Simulation summary

CaH4Li2 [I41/amd] was studied in DFT (r2SCAN), where its volume equals 10 A^3/atom.
CaTe2Y [R-3m] was studied in r2SCAN+rVV10, where its volume equals 30 A^3/atom.